| Compound | Space group | Theory | Remark | Result |
|---|---|---|---|---|
| In2TeSe | Cm | r²SCAN+rVV10 | - | hole mass (harmonic mean over directions) 0.191 m_e |
| cubic SSr<sub>4</sub>Te<sub>3</sub> | Pm-3m | r2SCAN meta-GGA | - | hole mass (harmonic mean over directions) 0.410 m_e; shear modulus (Hill average) 24.54 GPa; Young's modulus (Hill average) 60.50 GPa; highest zone-centre vibration of the computed cell 145.8 cm⁻¹; energy of mixing from SrTe and SrS in the Fm-3m structure 71.78 meV/atom; Poisson's ratio (Hill average) 0.233 |
| triclinic GeO<sub>7</sub>ScSiY | P1 | r2SCAN meta-GGA | doubtful | hole mass (harmonic mean over directions) 2.507 m_e |
| monoclinic Ba<sub>2</sub>GeSSe<sub>2</sub>Te | Pm | DFT (PBEsol) | - | hole mass (harmonic mean over directions) 0.407 m_e |